At the DFT (PBEsol) level, a (10-10)-oriented surface of hexagonal Y-Ni-Rh-Al compound Y3NiRh2Al3 in P-62m (no spin) shows an E_vac − E_F of 3.2 eV.

At the DFT (r2SCAN) level, a (010)-oriented surface of orthorhombic MgZr3N (magnesium zirconium nitride) in Cmcm shows an E_vac − E_F of 3.4 eV.

According to DFT (r2SCAN), the (111) surface of ErPt6Ga in P4/mmm has an E_vac − E_F of 4.4 eV.

At the DFT (r2SCAN) level, a (001)-oriented surface of tetragonal Ta2NaC2F in P4/nmm shows an E_vac − E_F of 1.7 eV.

According to DFT (r2SCAN), a (103)-oriented surface of tetragonal ZrCo2Si2 (zirconium cobalt silicide) in I4/mmm (no spin) has an E_vac − E_F of 4.5 eV.

At the DFT (r2SCAN) level, a (111)-oriented surface of orthorhombic Zr3P (zirconium phosphide) in Pnma shows an E_vac − E_F of 3.2 eV.

According to DFT (PBEsol), a (001)-oriented surface of tetragonal Mg2Pd5P2 (magnesium palladium phosphide) in P4/mmm has an E_vac − E_F of 3.7 eV.

According to DFT (r2SCAN), a (110)-oriented surface of orthorhombic V5B6 (vanadium boride) in Pmma has an E_vac − E_F of 4.7 eV.